Simulation summary

Compound  Symmetry  Case  Theory  Remark  Energy of substitution [eV]
Ga8TeSe3S4  P1  phosphorus at the selenium position (PSe) (site 2 of 3), 1 in 6  r²SCAN+D4+SOC  doubtful: it includes the strain energy of another functional's geometry  1.63
Hf2NbCN2  I4mm  tantalum at the hafnium position (TaHf) (next to 4 C and 2 N), 1 in 10  optB88-vdW  doubtful: it includes the strain energy of another functional's geometry  1.00
orthorhombic LaGaO3  -  cadmium at the gallium position (CdGa), 1 in 8  PET-OMat-S (machine-learned potential)  -  3.33
Heusler FeCo2Ga  -  sodium at the iron position (NaFe), 1 in 8  BEEF-vdW  doubtful: it includes the strain energy of another functional's geometry  2.70
L12 TaCo3  Pm-3m  gallium at the cobalt position (GaCo), 1 in 24  PET-OMat-S (machine-learned potential)  -  -0.06
Bi3SbTe6  P21/m  tin at the bismuth position (SnBi) (site 2 of 3), 1 in 12  SevenNet-l3i5 (machine-learned potential)  -  -0.03
Ag2Cu  P4/nmm  platinum at the silver position (PtAg) (13-fold site), 1 in 16  r²SCAN+SOC  -  -0.44
Sc4Ir3Ni  I4/mmm  cobalt at the iridium position (CoIr) (site 1 of 2), 1 in 12  hybrid DFT (HSE06)  -  2.27
β′-Mg9Si5  -  tin at the magnesium position (SnMg) (4-fold site), 1 in 18  BEEF-vdW  -  1.23
In5AlAs6  Pm  Si substituting for In (site 5 of 5), 1 in 10  SCAN+rVV10  doubtful: it includes the strain energy of another functional's geometry  1.25
stannite Cu2CdSnSe4  I-42m  tellurium at the selenium position (TeSe), 1 in 16  DFT (r2SCAN)  -  0.47
VWCr2  P4/mmm  zirconium at the tungsten position (Zr_W), 1 in 8  DFT (r2SCAN)  -  1.35
L12 Mn3Ge  Pm-3m  rhenium at the manganese position (ReMn), 1 in 24  DFT (PBEsol)  -  0.33
Hf3Si2  P4/mbm  lead at the hafnium position (PbHf) (6-fold site), 1 in 18  DFT (PBEsol)  -  3.66
Ba2TiO4  P21/c  Rh substituting for Ti, 1 in 4  DFT (PBEsol)  -  8.99
Ti2MoAl5  P4/mmm  hafnium at the titanium position (HfTi) (site 2 of 2), 1 in 8  hybrid DFT (HSE06)  -  0.46
SrNiSn3  I4mm  zirconium at the strontium position (ZrSr), 1 in 5  hybrid DFT (HSE06)  -  2.14
CdInSbTe  R3m  bismuth at the antimony position (BiSb), 1 in 7  MACE-MPA-0 (machine-learned potential)  -  0.28
Hf3TaAl2C2  P3m1  yttrium at the hafnium position (YHf) (site 2 of 3), 1 in 12  PET-MAD-S 1.6 (machine-learned potential)  -  1.21
Pt2Ni12Ge7  P-6  silicon at the germanium position (SiGe) (site 1 of 3), 1 in 14  PET-OMAD-S (machine-learned potential)  -  -0.67
Sr2AlNbO6  Fm-3m  chromium at the aluminum position (CrAl), 1 in 4  DFT (r2SCAN)  doubtful  2.15
MgHfZn2  Fm-3m  lithium at the magnesium position (LiMg), 1 in 8  hybrid DFT (HSE06)  -  -0.13
CaMgCu  P31m  platinum at the copper position (PtCu) (next to 3 Ca and 6 Mg), 1 in 18  DFT (PBEsol)  -  -2.05
Nb2W2STe7  P3m1  Sb substituting for S, 1 in 4  vdW-DF2  doubtful: it includes the strain energy of another functional's geometry  1.68
ZrSe3  P21/m  copper at the zirconium position (CuZr), 1 in 8  rVV10  -  5.11
Ca5As3  P63/mcm  tantalum at the calcium position (TaCa) (14-fold site), 1 in 20  vdW-DF-cx  doubtful: it includes the strain energy of another functional's geometry  3.98
BaZnP2O7  P-1  rubidium at the barium position (RbBa), 1 in 4  MACE-MPA-0 (machine-learned potential)  -  3.86
Cu2CdSiS4  Pmn21  arsenic at the sulfur position (AsS) (site 1 of 3), 1 in 16  DFT-LDA  doubtful: it includes the strain energy of another functional's geometry  1.93
Nb3S4  P63/m  copper at the niobium position (CuNb), 1 in 12  PET-OMat-S (machine-learned potential)  -  2.44
stannite Cu2CdGeSe4  I-42m  phosphorus at the selenium position (PSe), 1 in 16  MS1  doubtful: it includes the strain energy of another functional's geometry  0.89
Mo5RuPtAl  Pmm2  palladium at the platinum position (PdPt), 1 in 4  DFT (PBEsol)  -  0.73
Ti3AuH3  Pm-3n  W substituting for Ti, 1 in 12  r²SCAN+D3(BJ)-ATM  -  1.74